| Compound | Case | Functional | Remark | Result |
|---|---|---|---|---|
| 29.8 H/nm² adsorbed on the initially bare 4H-SiC (11-20) surface | 1.07 nm² surface cell | r2SCAN+rVV10 | a rebuilt layer, which a real surface needn't reach | pre-modification mean Bader charge of surface Si that becomes bonded to 1 added H 2.81 e; mean Bader charge of surface Si bonded to 1 added H, after modification 2.88 e; average initial length of the Si–C back bonds left unbroken by the modification, for surface Si atoms that bond to 1 added H 1.823 Å; average backbond length to C after the modification for surface Si bound to 1 of the added H (intact backbonds only) 1.875 Å |
| ZrN (100) surface, bare before adsorption, with 4.8 × 10¹⁴ S atoms/cm² adsorbed | 0.84 nm² surface cell | r2SCAN+rVV10 | a rebuilt layer, which a real surface needn't reach | pre-modification mean Bader charge of surface Zr that becomes bonded to 1 added S 1.99 e; mean Bader charge of surface Zr bonded to 1 added S, after modification 2.21 e; average initial length of the Zr–N back bonds left unbroken by the modification, for surface Zr atoms that bond to 1 added S 2.268 Å; average backbond length to N after the modification for surface Zr bound to 1 of the added S (intact backbonds only) 2.300 Å |
| Ge(111), with one Cl on each top Ge atom, after adsorbing 21.7 O per nm² | 1.25 nm² cell | r2SCAN+rVV10 | a rebuilt layer, which a real surface needn't reach | pre-modification mean Bader charge of surface Ge that becomes bonded to 3 added O 0.17 e; mean Bader charge of surface Ge bonded to 3 added O, after modification 1.95 e; average backbond length to Ge before the modification for surface Ge bound to 3 of the added O (intact backbonds only) 2.447 Å; mean Ge–Ge back-bond length after modification, intact back bonds of surface Ge bonded to 3 added O 2.429 Å |
| originally adsorbate-free β-Si3N4(10-10) following uptake of 6.0 H atoms nm⁻² | 1.32 nm² surface cell | r2SCAN+rVV10 | a rebuilt layer, which a real surface needn't reach | pre-modification mean Bader charge of surface N that becomes bonded to 1 added H -2.28 e; mean Bader charge of surface N bonded to 1 added H, after modification -2.03 e; average initial length of the N–Si back bonds left unbroken by the modification, for surface N atoms that bond to 1 added H 1.614 Å; average backbond length to Si after the modification for surface N bound to 1 of the added H (intact backbonds only) 1.701 Å |
| F-adsorbed Nb(110) (θ = 19.6 F/nm², initially adsorbate-free surface) | 0.92 nm² surface cell | r2SCAN+rVV10 | a rebuilt layer, which a real surface needn't reach | mean Bader charge before the modification, lifted surface Nb bonded to 6 F of the added atoms -0.10 e; mean Bader charge of lifted surface Nb bonded to 6 F from the added atoms, after modification 3.10 e |
| O-adsorbed Ir(111) (θ = 15.7 O/nm², initially adsorbate-free surface) | 0.76 nm² surface cell | r2SCAN+rVV10 | a rebuilt layer, which a real surface needn't reach | mean Bader charge before the modification, lifted surface Ir bonded to 5 O of the added atoms -0.07 e; mean Bader charge of lifted surface Ir bonded to 5 O from the added atoms, after modification 1.83 e; mean Ir–Ir back-bond length before modification (intact bonds, lifted surface Ir bonded to 5 added O) 2.711 Å; final (post-modification) average length of the surviving Ir–Ir back bonds of a lifted surface Ir that has gained 5 O from the added atoms 2.992 Å |
| initially bare Ag(100), after adsorbing 0.8 O per nm² | 1.33 nm² cell | r2SCAN+rVV10 | - | pre-modification mean Bader charge of surface Ag that becomes bonded to 1 added O -0.02 e; mean Bader charge of surface Ag bonded to 1 added O, after modification 0.18 e; average backbond length to Ag before the modification for surface Ag bound to 1 of the added O (intact backbonds only) 2.870 Å; mean Ag–Ag back-bond length after modification, intact back bonds of surface Ag bonded to 1 added O 2.905 Å |
| initially unpassivated silicon (111), 2×2 adatom model with rest atoms, after adsorbing 1.3 bromine atoms per nm² | 1.53 nm² surface cell | r2SCAN+rVV10 | - | pre-modification mean Bader charge of surface Si that becomes bonded to 1 added Br 0.35 e; mean Bader charge of surface Si bonded to 1 added Br, after modification 0.52 e; average backbond length to Si before the modification for surface Si bound to 1 of the added Br (intact backbonds only) 2.354 Å; mean Si–Si back-bond length after modification, intact back bonds of surface Si bonded to 1 added Br 2.333 Å |
| pristine GaAs(110) after adsorption of 8.9 HCl/nm² | 1.35 nm² surface cell | r2SCAN+rVV10 | a rebuilt layer, which a real surface needn't reach | mean Bader charge before the modification, lifted surface Ga bonded to 1 Cl of the added atoms 0.68 e; mean Bader charge of lifted surface Ga bonded to 1 Cl from the added atoms, after modification 0.97 e; average pre-modification Ga–As bond distance over the unbroken backbonds of lifted surface Ga coordinated to 1 added Cl 2.417 Å; average length of the remaining back bonds to As on the modified surface, for lifted surface Ga binding 1 added Cl 2.411 Å |
| rearranged F-containing amorphous SiO2 after adsorption of 4.1 HF/nm² | 1.45 nm² surface cell | r2SCAN+rVV10 | a rebuilt layer, which a real surface needn't reach; one patch of a glass that a learned potential made | mean Bader charge before the modification, lifted surface Si bonded to 1 F of the added atoms 3.37 e; mean Bader charge of lifted surface Si bonded to 1 F from the added atoms, after modification 3.37 e; average pre-modification Si–O bond distance over the unbroken backbonds of lifted surface Si coordinated to 1 added F 1.605 Å; average length of the remaining back bonds to O on the modified surface, for lifted surface Si binding 1 added F 1.613 Å |